Relaxed structures from a DFT study of interstitial O near the interface of amorphous SiO2 on amorphous InGaZnO4 (model 2)

They can include metastable forms and reference structures, such as a clean host or a free molecule. Learned potentials proposed many of the starting structures, and made any amorphous part.

A periodic cell (Ga40In40O301Si70Zn40, charge +2), relaxed in HSE06:
491
Lattice="11 11 0 -11 11 0 0 0 26.7144" pbc="T T T"
In 0.082 9.002 0.015
O -6.353 14.253 0.028
O -7.126 9.15 0.095
O 6.991 12.349 0.14
In 0.013 20.035 0.115
O 3.616 9.034 0.151
Zn 9.047 12.127 0.196
O -1.079 10.982 0.38
O -4.507 12.219 0.429
O -3.705 3.834 0.514
Zn -0.296 3.515 0.615
Zn -5.63 10.601 0.576
O -3.821 14.713 0.587
O -4.222 6.843 0.724
O 6.7 6.796 0.722
O -4.103 9.418 0.814
Zn -0.468 14.604 0.766
O 6.843 9.372 0.91
Zn 5.918 11.036 0.939
O 9.779 10.566 1.02
Ga 2.626 10.537 1.098
Zn 2.688 7.581 1.214
Zn -2.762 11.87 1.211
Zn 2.798 18.725 1.223
Ga -8.598 10.724 1.277
O -1.15 18.915 1.449
O -1.149 8.176 1.487
Zn 2.298 2.693 1.701
O 3.963 6.27 1.727
O 3.977 17.311 1.686
O -1.504 2.415 1.751
O 1.477 9.238 1.753
O 4.273 11.053 1.806
O -1.598 13.381 1.763
Zn 2.323 13.637 1.75
O 1.54 20.21 1.822
O -6.894 11.052 1.906
O 0.936 4.148 2.026
O -1.946 5.434 2.017
O -1.987 16.317 2.019
O 1.67 11.894 2.106
O 0.914 15.072 2.076
Zn -0.341 6.632 2.335
In 8.529 9.264 2.292
O -9.478 12.022 2.253
Zn -0.257 17.524 2.344
Zn -0.299 11.896 2.379
Zn -0.524 0.807 2.524
In -2.695 9.095 2.462
In -3.111 3.399 2.598
In -5.255 6.582 2.561
In 5.723 6.696 2.597
In -3.14 14.488 2.695
O 1.467 6.904 2.898
O 3.526 14.427 2.944
O 1.52 17.875 2.941
O -2.036 10.952 2.951
O -7.589 14.407 3.031
In 2.822 5.348 3.24
In 2.865 16.336 3.213
O 7.466 7.675 3.445
O 6.58 13.028 3.405
O -3.618 7.583 3.525
Ga -6.436 10.297 3.537
Ga 4.557 10.303 3.498
O -4.468 13.12 3.499
O -4.248 5.036 3.624
Ga 1.599 8.646 3.602
O 8.906 10.86 3.558
O 3.492 8.824 3.72
O -4.249 16.131 3.666
Ga 1.65 19.607 3.67
In 0.099 3.654 3.841
Ga -2.495 5.917 3.824
O -7.445 8.779 3.767
O -4.601 10.23 3.823
O 6.35 10.211 3.782
Ga -2.513 17.047 3.775
Zn 4.78 13.442 4.011
Zn -6.297 13.477 4.035
In 0.112 14.684 3.95
O 0.146 12.676 4.208
O 0.099 1.704 4.334
O -1.858 4.071 4.346
Zn 1.901 11.865 4.341
O 4.431 6.326 4.421
O -0.959 6.732 4.403
Zn -9.124 11.902 4.37
O -1.855 15.06 4.387
O 4.454 17.282 4.417
O -0.903 17.66 4.388
O 3.846 11.665 4.515
Ga 7.32 11.693 4.473
O 0.83 10.05 4.571
O -7.129 11.656 4.573
Ga -3.909 11.788 4.625
O 0.929 21.045 4.622
O 1.526 4.718 5.1
Zn 6.877 8.71 5.133
Zn -0.964 11.087 5.052
O 1.569 15.709 5.111
Zn -4.147 8.655 5.224
Zn 10.039 11.097 5.194
Ga -5.292 16.2 5.348
Ga 5.726 16.152 5.332
Ga -7.28 7.737 5.478
O 1.755 7.842 5.507
Ga 3.681 7.775 5.461
O -2.401 12.3 5.564
O -6.467 14.723 5.622
O 4.552 14.68 5.591
O 1.782 18.811 5.553
O 8.598 12.366 5.676
O -2.555 9.537 5.927
O -5.971 9.041 6.016
O 5.013 9.045 5.965
In 0.223 6.399 6.118
O -4.398 6.733 6.148
O 8.335 9.571 6.089
In 0.225 17.403 6.146
Ga 2.737 3.692 6.171
O 6.615 6.75 6.15
O 2.302 12.868 6.243
Ga 2.773 14.667 6.166
O -4.843 11.986 6.323
O 6.166 11.974 6.259
O -8.678 12.874 6.28
In -1.975 3.261 6.398
O -3.953 4.237 6.385
Ga 1.063 9.53 6.444
In -2.012 14.262 6.377
O -3.969 15.242 6.393
In 4.314 11.082 6.534
Ga 1.083 20.513 6.477
In -6.726 11.083 6.584
O -0.035 11.025 6.868
O 10.995 11.002 6.934
O 3.916 6.725 7.023
O 3.931 17.689 7.035
O -1.462 5.325 7.053
O -1.471 16.334 7.076
O 2.671 9.923 7.243
Ga -3.264 5.808 7.307
O -8.323 9.895 7.295
Zn 7.857 11.421 7.33
Zn -3.078 11.462 7.341
Zn 6.165 13.713 7.284
Zn -4.873 13.767 7.317
O -0.158 14.054 7.333
Ga -3.276 16.815 7.327
Ga 0.863 1.53 7.427
O -0.141 3.055 7.402
O -0.131 8.36 7.418
Ga 0.853 12.527 7.396
O -0.146 19.347 7.439
Zn 5.521 7.764 7.502
Ga -1.953 8.857 7.51
Zn -5.482 7.712 7.553
Ga -1.972 19.853 7.595
O 2.788 4.171 7.926
O 2.798 15.146 7.919
O -2.956 13.32 8.109
O 8.041 13.309 8.141
O 1.025 6.13 8.16
O 1.028 17.112 8.176
O -2.787 7.421 8.292
O -2.807 18.405 8.347
Ga 2.934 6.018 8.383
Ga 2.931 16.987 8.388
Zn -0.052 4.548 8.643
O -6.615 11.638 8.618
O 4.38 11.649 8.59
Zn -0.087 15.54 8.607
O -2.626 10.139 8.698
O 8.352 10.136 8.786
Zn 3.306 13.528 8.893
Zn -7.701 13.562 8.91
O -3.84 5.302 9.043
O 5.395 8.784 9.046
O -5.624 14.095 9.036
O 5.397 14.094 9.005
O -5.602 8.773 9.066
O -9.363 12.489 9.092
O 1.61 12.498 9.066
O -3.83 16.258 9.061
Ga 0.628 7.848 9.216
In -7.486 9.719 9.209
In 3.51 9.732 9.17
Ga 0.628 18.841 9.244
O 2.536 7.76 9.528
O 2.535 18.748 9.546
Ga -2.404 2.711 9.827
O 4.165 5.811 9.806
Ga -2.32 6.217 9.8
Ga -2.415 13.724 9.815
O 4.17 16.803 9.802
Ga -2.323 17.202 9.828
Ga -5.367 15.687 9.937
Ga 5.642 15.679 9.913
O 0.475 9.599 10.02
Zn -1.208 10.572 9.999
O 0.475 20.593 10.048
O -1.534 4.414 10.124
Zn 9.79 10.58 10.055
O -1.069 12.514 10.143
O -1.523 15.403 10.12
O -1.05 1.518 10.175
O -0.717 7.113 10.212
O -0.719 18.105 10.232
In 6.977 8.965 10.33
In -4.041 8.956 10.359
In -5.755 12.37 10.444
In 5.284 12.381 10.404
Ga 0.674 1.997 10.548
Ga 0.656 12.993 10.534
O 1.023 3.805 10.88
O -7.324 13.661 10.876
O 3.694 13.651 10.852
O 1.022 14.79 10.892
O -7.545 10.574 11.082
O 3.438 10.57 11.05
O -3.661 13.178 11.09
O 7.346 13.158 11.105
O -3.157 7.143 11.169
Ga 3.678 7.087 11.152
O -3.165 18.138 11.186
Ga 3.681 18.074 11.155
O -4.928 10.668 11.299
O 6.057 10.663 11.284
O -2.32 9.746 11.485
O 8.671 9.737 11.529
Ga 2.709 3.912 11.705
In 1.528 10.111 11.737
Ga 2.719 14.888 11.691
O 5.93 15.763 11.733
In -9.467 10.113 11.757
O -5.084 15.768 11.756
Zn -0.449 4.673 11.921
O -5.718 7.887 11.876
O 5.275 7.892 11.877
Zn -0.434 15.669 11.934
O 0.905 1.104 12.123
O 0.887 12.099 12.108
In -1.372 7.962 12.234
O 2.99 16.661 12.243
O 2.99 5.678 12.255
O 2.669 8.259 12.265
In -1.385 18.958 12.261
O 2.679 19.251 12.277
In -3.39 11.421 12.428
In 7.569 11.392 12.466
Zn -4.09 14.405 12.689
Zn 6.916 14.399 12.673
O -0.25 6.323 12.808
In -4.324 6.42 12.777
In -6.66 9.637 12.786
In 4.342 9.657 12.753
O -0.255 17.32 12.823
In -4.341 17.434 12.792
Zn 1.438 7.04 13.179
Zn 1.434 18.04 13.182
O 0.277 9.068 13.283
O 0.283 20.059 13.295
O 2.579 3.43 13.47
O -4.814 12.829 13.477
O 6.178 12.849 13.493
O 2.591 14.408 13.458
O -0.671 3.444 13.602
O -2.927 4.724 13.556
O -0.674 14.452 13.622
O -2.933 15.724 13.572
O -2.853 7.583 13.815
O -8.581 10.469 13.802
O 2.421 10.47 13.787
O -2.045 11.675 13.848
O -2.865 18.581 13.844
In 0.945 2.107 13.913
O 8.929 11.612 13.881
In 0.941 13.104 13.901
O 5.591 10.489 14.141
O -5.43 10.476 14.172
In 3.451 5.086 14.293
In 3.46 16.071 14.273
O -5.728 6.209 14.403
O 5.259 6.227 14.423
Si 1.115 9.847 14.473
Si 1.115 20.841 14.488
Si -1.828 4.071 14.582
Si -1.834 15.078 14.602
Si -5.393 11.984 14.746
Si 5.605 11.988 14.75
O -10.852 11.049 15.006
O 0.152 11.063 14.983
O 2.15 6.507 15.071
Si -1.487 10.953 15.143
O 2.165 17.495 15.056
Si 9.511 10.915 15.175
O 4.153 12.526 15.227
O -6.836 12.556 15.217
O -2.015 9.457 15.34
O -2.676 2.978 15.426
Si -2.835 8.084 15.354
O 9.022 9.406 15.409
Si -2.862 19.07 15.386
O -2.69 14.001 15.462
O -6.977 8.221 15.594
O 4 8.242 15.608
O -1.131 4.981 15.748
Si -5.704 7.225 15.7
Si 5.275 7.25 15.716
O 1.409 8.906 15.743
O 1.642 13.435 15.743
O 1.427 19.892 15.746
O 1.646 2.443 15.751
O -4.4 8.131 15.794
O 6.566 8.176 15.793
O -1.136 15.989 15.77
Si 2.499 7.767 16.047
O -4.405 12.118 16.032
O 6.591 12.124 16.038
Si 2.519 18.751 16.033
Si -7.827 13.408 16.144
Si 3.167 13.398 16.139
O 3.865 3.99 16.175
O 3.868 14.976 16.151
O -2.141 7.191 16.483
O -1.822 11.747 16.495
O 9.166 11.727 16.515
Si -3.024 12.816 16.501
Si 7.983 12.816 16.487
O -2.265 18.127 16.529
O -5.915 6.211 16.941
O 5.062 6.237 16.961
Si -1.583 5.807 17.07
Si -1.594 16.79 17.105
Si 4.685 4.739 17.424
Si 4.663 15.729 17.411
O 2.537 7.494 17.62
O 2.553 18.472 17.603
O -7.797 12.925 17.67
O 3.205 12.942 17.674
O -5.002 14.915 17.749
O 5.944 14.882 17.799
O -2.73 5.034 17.901
O -3.052 13.341 18.024
O 7.972 13.388 17.991
O -2.643 15.964 18.012
O -0.422 6.157 18.14
O -0.417 17.226 18.124
O -10.219 11.778 18.42
O 0.805 11.77 18.424
Si -3.589 3.806 18.482
Si -3.586 14.768 18.524
O 3.747 4.764 18.708
O 3.678 15.809 18.659
Si 2.077 12.749 18.803
Si -8.937 12.751 18.791
Si 2.609 7.879 19.188
Si 2.607 18.902 19.158
O 1.455 3.168 19.264
O -1.066 9.762 19.256
O 1.458 14.158 19.287
O -1.107 20.782 19.265
O -7.994 9.446 19.377
O 3.022 9.415 19.444
Si -0.082 11.034 19.572
Si 10.891 11.046 19.572
Si -0.114 6.511 19.697
Si -0.115 17.559 19.686
O 1.178 7.467 19.788
O 1.177 18.514 19.772
O 3.707 7.014 19.976
O 2.956 12.042 19.971
O -8.067 12.051 19.97
O 3.703 18.053 19.966
O -3.647 3.836 20.085
O -3.736 14.769 20.122
Si 3.828 16.464 20.138
Si 3.836 5.431 20.186
O -1.029 1.126 20.377
O -1.266 7.404 20.417
O -1.008 12.107 20.378
O 0.137 16.143 20.45
O -1.265 18.433 20.434
O 0.127 5.104 20.482
Si -8.404 10.562 20.484
Si 2.617 10.563 20.519
Si -1.642 8.967 20.589
O -9.998 10.481 20.62
O 1.021 10.489 20.638
Si 1.289 15.02 20.641
Si -1.664 19.99 20.608
Si 1.283 3.976 20.652
O 5.267 16.233 20.755
O -5.756 16.217 20.881
O 2.65 4.758 21.037
O -3.228 9.039 20.956
O 7.751 9.043 20.989
O 2.664 15.792 21.02
Si 6.522 15.433 21.331
Si -4.478 15.415 21.406
O 1.032 2.852 21.788
O -1.104 9.933 21.839
O 9.873 9.967 21.848
Si -1.512 11.546 21.818
Si 9.454 11.577 21.818
O 1.016 13.948 21.817
O -7.743 10.356 21.915
O 3.258 10.411 21.967
O -3.125 11.506 21.965
O 7.839 11.521 21.961
O -3.508 16.454 22.137
O -3.588 5.464 22.16
Si -3.659 9.976 22.234
O 5.947 14.234 22.243
O -5.249 9.886 22.294
O 5.726 9.885 22.345
Si 7.317 9.991 22.259
O -5 14.271 22.413
Si -6.54 10.579 22.938
O -0.899 1.507 22.964
Si 4.455 10.599 23.007
O -0.844 12.462 22.964
Si 0.519 2.259 23.185
Si 0.529 13.281 23.178
O -2.081 7.31 23.348
O -6.197 12.112 23.264
O 4.846 12.124 23.348
O -1.371 4.882 23.391
O -1.304 15.947 23.421
O -2.113 18.344 23.396
Si -2.705 5.813 23.454
Si -2.678 16.823 23.463
Si 5.362 13.621 23.588
O -3.076 9.62 23.718
O 7.9 9.664 23.747
Si -5.697 13.578 23.666
O 1.536 12.247 23.959
O -9.575 12.21 24.051
O 0.555 3.486 24.228
O -7.04 14.351 24.211
O 4.055 14.426 24.176
O 0.911 6.036 24.262
O -6.971 9.873 24.316
O 0.485 14.418 24.316
Si -2.018 8.567 24.356
O 3.987 9.925 24.391
O 0.985 16.96 24.387
Si -2.081 19.594 24.418
Si -0.2 4.873 24.474
Si -0.189 15.855 24.553
O 6.512 13.725 24.738
O -3.484 5.569 24.82
O 3.207 7.394 24.777
O -0.579 9.068 24.808
O -3.49 16.508 24.798
O 3.298 18.348 24.825
O -4.65 13.554 24.913
O -0.663 20.125 24.903
Si 2.044 6.419 25.347
O -5.245 8.232 25.349
Si -6.824 8.623 25.305
O 5.629 8.251 25.448
Si 4.061 8.65 25.365
Si 2.133 17.394 25.439
Si 1.514 12.248 25.567
Si 1.215 1.293 25.665
Si 3.422 3.572 25.71
Si 3.582 14.582 25.704
O -2.676 8.036 25.791
O -2.791 19.049 25.808
O 2.737 5.016 25.875
O -0.765 4.896 26.017
O -0.938 11.841 25.988
O 2.86 15.994 25.956
O -0.822 15.867 26.07
O -0.218 1.834 26.175
O 1.747 10.803 26.181
O 2.503 13.407 26.215
O 2.33 2.433 26.273
O -9.398 10.867 26.327
O 0.076 12.791 26.294
Si 6.412 13.804 26.351
Si -4.124 8.15 26.487
Si 6.783 8.151 26.544
Si -4.82 13.705 26.518
O 1.311 7.178 26.575
O 1.424 18.223 26.625
In -2.665 5.597 26.688
O 4.843 14.182 26.665
In -2.794 16.515 26.703

A periodic cell (Ga40In40O301Si70Zn40, charge +1, net moment 1 μB), relaxed in HSE06:
491
Lattice="11 11 0 -11 11 0 0 0 26.7144" pbc="T T T"
In -2.641 5.674 0.049
In -2.759 16.631 0.001
In -0.051 8.997 0.1
O 3.568 9.034 0.14
O -7.445 9.106 0.131
O 6.971 12.378 0.128
In -0.03 20.031 0.103
Zn 9.018 12.139 0.208
O -4.306 12.359 0.22
Zn -2.391 12.024 0.418
O -3.694 3.86 0.51
Zn -0.3 3.508 0.626
O -3.841 14.842 0.555
O -4.268 6.847 0.735
O 6.689 6.847 0.727
O -4.178 9.42 0.885
O 6.814 9.418 0.895
Zn -5.332 10.918 0.86
Zn 5.885 11.088 0.937
O 9.73 10.547 0.999
O -1.278 10.565 0.996
Zn -0.52 14.84 0.967
Ga 2.577 10.516 1.094
Ga -8.526 10.562 1.143
Zn 2.67 7.554 1.211
Zn 2.692 18.61 1.24
O -1.247 7.861 1.39
O -1.234 18.872 1.396
Zn 2.315 2.588 1.742
O 3.966 6.246 1.711
O -1.588 13.358 1.666
O 3.984 17.296 1.723
O -1.491 2.389 1.766
O 1.446 9.198 1.773
O 4.243 11.025 1.804
Zn 2.291 13.594 1.83
O 1.448 20.177 1.826
O -6.864 11.031 1.869
O 0.968 4.096 2.041
O -1.925 16.265 1.994
O -1.946 5.324 2.066
O 1.626 11.863 2.08
O -9.423 11.889 2.181
O 0.965 15.085 2.168
In -2.519 9.229 2.318
In 8.485 9.252 2.287
Zn -0.291 6.527 2.36
Zn -0.44 11.777 2.396
Zn -0.273 17.616 2.404
Zn -0.472 0.756 2.467
In -3.092 3.417 2.604
In -5.247 6.656 2.601
In 5.724 6.657 2.599
In -3.151 14.392 2.633
O 1.503 6.857 2.916
O -7.52 14.344 3.008
O 3.538 14.389 2.97
O 1.522 17.86 2.967
In 2.845 5.274 3.21
In 2.879 16.306 3.229
O 7.478 7.617 3.443
O 6.603 13.02 3.399
O -3.534 7.636 3.468
Ga -6.461 10.276 3.532
Ga 4.567 10.272 3.487
O -2.103 10.847 3.531
O -4.427 13.021 3.456
O -4.242 5.068 3.645
Ga 1.633 8.605 3.616
O 8.924 10.829 3.553
O -4.241 16.067 3.636
O 3.527 8.773 3.708
Ga 1.641 19.612 3.667
In 0.083 3.632 3.849
Ga -2.502 5.971 3.817
O -7.473 8.765 3.761
O -4.662 10.182 3.789
O 6.366 10.188 3.767
Ga -2.503 16.952 3.784
Zn 4.806 13.417 4.029
In 0.131 14.655 4.03
Zn -6.23 13.408 4.058
O 0.156 12.645 4.169
O 0.136 1.665 4.271
Zn 1.907 11.821 4.293
Zn -9.106 11.859 4.314
O -1.854 4.06 4.386
O 4.445 6.278 4.416
O -0.922 6.699 4.41
Ga 7.352 11.672 4.448
O -1.862 15.033 4.362
O 4.454 17.278 4.438
O -0.913 17.639 4.399
O 3.856 11.635 4.508
Ga -3.671 11.658 4.473
O 0.917 10.023 4.594
O -7.157 11.633 4.558
O 0.915 21.027 4.638
O 1.54 4.681 5.091
Zn -4.128 8.673 5.145
Zn 6.891 8.672 5.121
Zn -0.927 11.113 5.128
O 1.587 15.707 5.145
Zn 10.076 11.107 5.171
Ga -5.275 16.16 5.339
Ga 5.746 16.152 5.337
Ga -7.289 7.724 5.487
Ga 3.705 7.732 5.454
O 1.78 7.802 5.528
O -6.449 14.685 5.611
O 4.575 14.67 5.601
O 1.778 18.802 5.569
O -2.378 12.348 5.661
O 8.615 12.347 5.668
O -5.976 9.014 6.001
O 5.024 9.02 5.956
In 0.242 6.368 6.121
O -4.366 6.727 6.144
O 6.628 6.731 6.138
O -2.687 9.571 6.095
O 8.317 9.557 6.1
Ga 2.755 3.658 6.158
O 2.316 12.858 6.239
Ga 2.799 14.653 6.179
In 0.236 17.398 6.157
O -4.827 11.96 6.27
O 6.17 11.965 6.253
O -8.677 12.855 6.282
In -1.982 3.25 6.404
O -3.949 4.228 6.41
In -2.024 14.252 6.41
O -3.969 15.233 6.411
Ga 1.093 9.502 6.452
In 4.323 11.061 6.528
Ga 1.093 20.511 6.489
In -6.68 11.057 6.56
O 0.004 11.002 6.889
O 10.994 10.994 6.942
O 3.941 6.702 7.03
O -1.452 5.321 7.087
O -1.465 16.325 7.077
O 3.945 17.686 7.053
Ga -3.26 5.798 7.325
O -8.307 9.895 7.294
O 2.695 9.901 7.259
Zn -3.134 11.398 7.311
Zn 7.861 11.399 7.31
Zn -4.86 13.699 7.288
Zn 6.162 13.699 7.286
O -0.139 14.051 7.333
Ga -3.275 16.806 7.329
Ga 0.874 1.52 7.427
O -0.145 3.038 7.406
O -0.131 8.351 7.433
Ga 0.873 12.523 7.398
Zn -5.453 7.73 7.523
Zn 5.537 7.754 7.496
O -0.139 19.339 7.45
Ga -1.955 8.844 7.576
Ga -1.963 19.845 7.592
O 2.8 4.151 7.914
O 2.812 15.136 7.931
O -2.964 13.29 8.145
O 8.042 13.286 8.144
O 1.042 6.119 8.169
O 1.038 17.105 8.19
O -2.789 7.401 8.337
O -2.796 18.397 8.348
Ga 2.948 5.988 8.376
Ga 2.945 16.978 8.396
Zn -0.065 4.546 8.628
O -6.593 11.625 8.613
O 4.396 11.637 8.592
Zn -0.078 15.53 8.609
O -2.629 10.123 8.785
O 8.361 10.125 8.79
Zn -7.684 13.539 8.896
Zn 3.32 13.519 8.901
O 5.414 8.771 9.045
O -5.611 14.085 9.016
O 5.402 14.083 9.015
O -3.828 5.274 9.064
O -5.586 8.75 9.071
O -9.357 12.481 9.097
O 1.623 12.493 9.074
O -3.825 16.262 9.068
Ga 0.64 7.837 9.226
In -7.46 9.71 9.2
In 3.531 9.72 9.176
Ga 0.639 18.831 9.251
O 2.549 7.754 9.541
O 2.546 18.745 9.558
Ga -2.4 2.705 9.824
O 4.163 5.789 9.811
Ga -2.313 6.201 9.822
Ga -2.41 13.71 9.827
O 4.16 16.779 9.826
Ga -2.316 17.196 9.829
Ga -5.362 15.67 9.926
Ga 5.644 15.67 9.923
O 0.485 9.59 10.036
Zn -1.188 10.582 10.04
Zn 9.805 10.58 10.045
O -1.522 4.403 10.136
O -1.515 15.399 10.126
O 0.478 20.582 10.055
O -1.046 1.515 10.186
O -0.703 7.1 10.228
O -1.051 12.52 10.173
O -0.708 18.094 10.242
In -3.981 8.982 10.31
In 7.002 8.971 10.316
In -5.723 12.369 10.423
In 5.291 12.37 10.408
Ga 0.681 1.996 10.548
Ga 0.676 12.996 10.542
O 1.038 3.796 10.898
O 3.701 13.64 10.866
O -7.301 13.653 10.868
O 1.039 14.791 10.904
Ga 3.677 7.081 11.147
O -7.538 10.562 11.076
O 3.457 10.565 11.056
O -3.654 13.17 11.109
O 7.353 13.159 11.109
O -3.151 7.153 11.177
O -3.154 18.145 11.184
Ga 3.677 18.074 11.162
O -4.916 10.656 11.293
O 6.075 10.656 11.291
O 8.69 9.742 11.531
O -2.297 9.75 11.531
Ga 2.732 3.901 11.699
In 1.545 10.107 11.743
Ga 2.738 14.892 11.698
O -5.079 15.764 11.749
O 5.928 15.76 11.746
In -9.456 10.108 11.755
Zn -0.433 4.673 11.924
O -5.731 7.872 11.895
O 5.275 7.883 11.875
Zn -0.424 15.678 11.926
O 0.911 1.098 12.123
O 0.909 12.097 12.114
In -1.366 7.958 12.246
O 2.99 5.673 12.253
O 2.678 8.256 12.275
O 2.986 16.665 12.258
In -1.374 18.96 12.258
O 2.674 19.253 12.287
In -3.396 11.41 12.447
In 7.595 11.4 12.456
Zn -4.088 14.403 12.687
Zn 6.922 14.4 12.678
O -0.246 6.319 12.826
In -4.329 6.43 12.772
In -6.642 9.636 12.77
In 4.36 9.65 12.755
O -0.253 17.32 12.838
In -4.338 17.434 12.779
Zn 1.44 7.044 13.181
Zn 1.435 18.043 13.195
O 0.286 9.065 13.291
O 0.284 20.063 13.305
O 2.607 3.42 13.469
O -4.817 12.836 13.489
O 6.191 12.843 13.495
O 2.61 14.41 13.468
O -0.66 3.445 13.612
O -2.918 4.723 13.556
O -0.666 14.457 13.622
O -2.93 15.728 13.569
O -2.852 7.579 13.826
O -8.576 10.477 13.804
O 2.43 10.47 13.795
O -2.866 18.591 13.837
In 0.96 2.107 13.905
O 8.936 11.635 13.887
O -2.047 11.696 13.863
In 0.951 13.112 13.898
O -5.419 10.478 14.168
O 5.59 10.485 14.156
In 3.457 5.091 14.284
In 3.467 16.082 14.279
O -5.718 6.21 14.416
O 5.263 6.235 14.417
Si 1.12 9.851 14.477
Si 1.121 20.848 14.49
Si -1.821 4.075 14.584
Si -1.829 15.083 14.596
Si -5.391 11.984 14.751
Si 5.613 11.987 14.752
O -10.848 11.054 15.014
O 0.156 11.067 14.985
O 2.156 6.507 15.077
Si -1.482 10.964 15.147
O 2.173 17.501 15.078
Si 9.515 10.931 15.179
O -6.834 12.544 15.235
O 4.162 12.532 15.228
O -2.018 9.469 15.339
O -2.672 2.992 15.438
Si -2.831 8.091 15.358
O 9.012 9.425 15.404
Si -2.863 19.085 15.376
O -2.686 14.01 15.462
O -6.966 8.227 15.606
O 4.001 8.245 15.613
O 1.65 2.45 15.747
O -1.128 4.992 15.749
Si -5.695 7.228 15.71
Si 5.278 7.256 15.71
O 1.41 8.91 15.749
O 1.647 13.442 15.743
O -4.392 8.135 15.81
O 6.567 8.185 15.791
O -1.133 15.998 15.762
O 1.437 19.903 15.752
Si 2.5 7.77 16.049
O -4.398 12.119 16.035
O 6.596 12.133 16.045
Si 2.529 18.764 16.045
Si -7.824 13.415 16.143
Si 3.173 13.404 16.136
O 3.877 3.993 16.164
O 3.878 14.98 16.157
O -2.125 7.209 16.49
O 9.171 11.741 16.523
O -1.815 11.756 16.504
Si -3.019 12.824 16.498
Si 7.985 12.828 16.496
O -2.257 18.145 16.517
O -5.905 6.214 16.953
O 5.075 6.241 16.954
Si -1.585 5.815 17.068
Si -1.598 16.804 17.091
Si 4.674 4.752 17.419
Si 4.662 15.736 17.421
O 2.531 7.507 17.624
O 2.565 18.505 17.62
O -7.802 12.95 17.676
O 3.201 12.943 17.671
O -5.028 14.921 17.787
O 5.933 14.886 17.837
O -2.746 5.048 17.885
O -3.057 13.358 18.017
O 7.97 13.404 18.003
O -2.66 15.983 17.987
O -0.43 6.151 18.149
O -0.424 17.239 18.115
O 0.775 0.795 18.413
O 0.793 11.765 18.399
Si -3.589 3.824 18.496
Si -3.589 14.784 18.519
O 3.698 4.808 18.674
O 3.661 15.828 18.655
Si -8.948 12.771 18.791
Si 2.054 12.759 18.783
Si 2.577 7.908 19.187
O -1.086 9.746 19.231
O 1.43 14.174 19.25
Si 2.605 18.921 19.179
O -1.115 20.796 19.247
O 1.438 3.186 19.265
O 2.99 9.445 19.441
O -7.99 9.459 19.423
Si -0.11 11.03 19.538
Si 10.879 11.064 19.56
Si -0.133 6.528 19.702
Si -0.126 17.578 19.676
O 1.138 7.512 19.779
O 1.166 18.532 19.771
O 3.661 7.043 19.991
O -8.081 12.072 19.971
O 2.921 12.07 19.969
O 3.692 18.058 19.987
O -3.62 3.884 20.101
O -3.704 14.79 20.12
Si 3.818 16.468 20.14
Si 3.818 5.457 20.159
O -1.065 12.107 20.3
O -1.05 1.142 20.355
O -1.304 7.406 20.415
O 0.123 16.159 20.435
O -1.281 18.45 20.418
O 0.137 5.133 20.497
Si -8.42 10.591 20.507
Si 2.584 10.592 20.516
Si -1.687 8.97 20.569
O -10.016 10.503 20.615
O 0.986 10.517 20.63
Si 1.27 15.03 20.61
Si -1.683 20.008 20.589
Si 1.282 3.992 20.656
O 5.263 5.266 20.78
O 5.256 16.224 20.753
O -3.276 9.044 20.935
O 2.665 4.755 21.032
O 7.73 9.059 20.961
O 2.646 15.788 21.006
Si 6.518 15.446 21.348
Si -4.509 15.43 21.368
Si -1.579 11.563 21.743
O 1.017 2.869 21.787
O -1.155 9.957 21.799
O 9.849 9.986 21.828
Si 9.426 11.597 21.796
O 0.991 13.951 21.775
O -3.192 11.522 21.887
O 7.81 11.534 21.93
O -7.781 10.423 21.951
O 3.236 10.444 21.959
O -3.64 5.481 22.221
Si -3.718 9.995 22.204
Si 7.292 10.004 22.233
O 5.95 14.215 22.221
O -3.572 16.442 22.169
O -5.308 9.881 22.305
O 5.7 9.895 22.327
O -5.129 14.273 22.302
O -0.936 1.533 22.939
O -0.904 12.491 22.869
Si -6.577 10.593 22.986
Si 4.435 10.61 23.002
Si 0.48 13.272 23.118
Si 0.484 2.279 23.18
O -6.165 12.108 23.329
O -1.399 4.937 23.408
O -2.146 7.366 23.373
O 4.843 12.127 23.366
O -1.358 15.933 23.423
O -2.148 18.348 23.372
Si -2.739 5.856 23.502
Si -2.717 16.83 23.473
Si -5.742 13.623 23.621
Si 5.367 13.629 23.582
O -3.118 9.694 23.69
O 7.881 9.677 23.716
O 1.49 12.22 23.879
O -9.617 12.222 24.036
O 4.061 14.449 24.148
O 0.508 3.502 24.221
O -7.101 14.353 24.178
O 0.891 6.046 24.263
O 0.428 14.382 24.281
O 0.947 16.918 24.347
Si -2.101 8.631 24.379
O -7.054 9.906 24.356
O 3.944 9.924 24.372
Si -2.109 19.601 24.394
Si -0.229 4.894 24.492
Si -0.23 15.825 24.543
O 6.517 13.756 24.727
O 3.191 7.382 24.772
O -4.632 13.754 24.804
O -3.505 16.557 24.827
O 3.186 18.376 24.803
O -3.476 5.615 24.888
O -0.674 9.134 24.868
O -0.684 20.106 24.877
Si 2.02 6.419 25.356
O 5.594 8.278 25.442
Si -6.99 8.661 25.366
Si 4.02 8.653 25.358
Si 2.067 17.374 25.42
O -5.418 8.273 25.469
Si 1.547 12.234 25.482
O -1.011 12.281 25.608
Si 1.174 1.284 25.655
Si 3.383 3.555 25.692
Si 3.577 14.591 25.677
O -2.819 8.137 25.78
O -2.832 19.084 25.787
O 2.707 5.003 25.871
O 2.836 15.992 25.929
O -0.772 4.907 26.04
O 2.506 13.392 26.133
O -0.839 15.848 26.063
O -0.252 1.844 26.163
O 1.714 10.824 26.167
O 0.042 12.792 26.191
O 2.314 2.404 26.257
O -9.487 10.837 26.282
Si 6.415 13.846 26.344
Si -4.784 13.848 26.414
Si -4.238 8.181 26.534
Si 6.748 8.195 26.538
O 1.293 7.182 26.577
O 4.836 14.207 26.643
O 1.32 18.135 26.627
O -6.351 14.236 26.685
